formula & space group & method & remark & minimum optical phonon frequency ω$_{min}$ at the Γ point (imaginary modes negative) [cm^-1] \\
\hline
magnesium zinc cadmium silicide Mg$_{6}$Zn$_{4}$CdSi & No. 65 & DFT (PBEsol) & - & 53.10 \\
BaRuO4 & I41/a & SevenNet-0 (machine-learned potential) & not the ground state & 57.74 \\